Computed values

| formula | symmetry | system | functional | remark | result |
|---|---|---|---|---|---|
| zirconium carbide (ZrC) | No. 225 | Ni substituting for C | DFT-r2SCAN | not checked against measurements | solution energy (against bulk Ni and diamond) 3.22 eV |
| an extra Ti atom in amorphous Ta39Al14N47 | - | relaxed from the largest voids, mean over sites | PBEsol on r²SCAN geometries | not checked against measurements; a learned potential made the glass | solution energy (against bulk Ti) -0.43 eV |
| trimolybdenum silicide (Mo3Si) | No. 223 | In interstitial | RPBE on r²SCAN geometries | not checked against measurements; it pushes an atom of Si off its site | solution energy (against bulk In) 7.57 eV |
| dinickel silicide (Ni2Si) | No. 62 | Sn interstitial | DFT-r2SCAN | not checked against measurements; it pushes an atom of Si off its site | solution energy (against bulk Sn) 5.16 eV |